Calculated properties

Compound  Case  Method  Remark  Result
an isolated pair of neutral F and Rb atoms  lowest electronic state found, relative to the separate atoms  scalar-relativistic PBE0  not checked against measurements  interaction energy at a separation of 0.45 Å 937.9 eV; interaction energy at a separation of 0.5 Å 699.5 eV; interaction energy at a separation of 0.6 Å 408.7 eV; interaction energy at a separation of 0.7 Å 240.0 eV; interaction energy at a separation of 0.8 Å 140.0 eV; interaction energy at a separation of 0.9 Å 82.59 eV
gas-phase reaction NbI5 → NbI4 + I  -  r²SCAN-D4//PBE0-D3(BJ)  not checked against measurements  bond dissociation energy at 298 K (as an enthalpy) 139.8 kJ mol⁻¹
solid In(iPr-guan)2(NMe2)  molecular crystal, space group P21/c, 4 formula units per primitive cell, hypothetical packing copied from the Ga analogue  r²SCAN-D4//rev-vdW-DF2  the same calculation in rev-vdW-DF2 missed its lab check on differences between like compounds  electronic sublimation energy (no vibrational corrections) 117.6 kJ mol⁻¹; latent heat of sublimation at 298 K, estimated by subtracting 2RT from the static energy 112.7 kJ mol⁻¹; DFT-D4 dispersion term in the electronic sublimation energy 84.8 kJ mol⁻¹
amorphous Al2O3 with 7.2 OH groups/nm²  C atom (bonded to O and 2 C; C-O 1.25 Å, C-C 1.39 to 1.54 Å) of intact adsorbed hexafluoroacetylacetone (enol), coverage 0.90 per nm²  r²SCAN+rVV10  one small patch, and a learned potential made the glass; the surface is metastable, as it has a lower form  vertical offset Δz from the highest non-H atom of the pre-adsorption surface 0.8 angstrom